## TiSi, (100) slab, ca. 11 Å thick, outermost titanium exchanged for zirconium
DFT (r2SCAN) results
remark: doubtful
N(E) within ~0.2 eV of E_F: 0.495 states/eV per atom

## monoclinic Pd2GeSi (space group P21/m), (010) face, t_film = 3.5 Å
DFT (r2SCAN) results
remark: doubtful
N(E) within ~0.2 eV of E_F: 0.441 states/eV per atom

## monoclinic RuCo2 (space group C2/m), (100) face, t_film = 9.0 Å
DFT (PBEsol) results
N(E) within ~0.2 eV of E_F: 1.281 states/eV per atom
spin polarization P close to the Fermi level: -11.45 %
largest local spin magnetic moment μ_spin: 1.738 μ_B

## IrNi2Cu (space group Pmmm)
optB86b-vdW results
N(E) within ~0.2 eV of E_F: 1.476 states/eV per atom
Fermi velocity averaged over the Fermi surface: 1.955 10⁵ m/s
spin polarization P close to the Fermi level: -2.85 %
largest local spin magnetic moment μ_spin: 0.095 μ_B

## tetragonal Co2NiSi6 (space group I4/mmm)
r2SCAN+rVV10 results
N(E) within ~0.2 eV of E_F: 0.226 states/eV per atom

## SrLa, (11-20) slab, ca. 12 Å thick, outermost strontium exchanged for calcium
revPBE results
N(E) within ~0.2 eV of E_F: 1.845 states/eV per atom

## AlCu (space group R-3m)
DFT (r2SCAN) results
N(E) within ~0.2 eV of E_F: 0.294 states/eV per atom
Fermi velocity averaged over the Fermi surface: 9.710 10⁵ m/s

## orthorhombic PdNiSi2 (space group Pmn21), (100) face, t_film = 10.2 Å
DFT (PBE) results
N(E) within ~0.2 eV of E_F: 0.382 states/eV per atom